Simulation summary

anatase TiO₂ supercell of 12 formula units with 2 Mg and 4 Sb substituting for Ti, lowest arrangement found, stress-free, space group P-1; r2SCAN+rVV10 (remark: not checked against measurements); average bond length at the Mg sites 2.049 Å; shortest nearest-neighbour bond length at Mg sites 1.988 Å; effective coordination number (ECoN) of Mg 5.9; maximum displacement of magnesium atoms from their ideal sites 0.05 Å; average bond length at the Ti sites 1.947 Å; shortest nearest-neighbour bond length at Ti sites 1.824 Å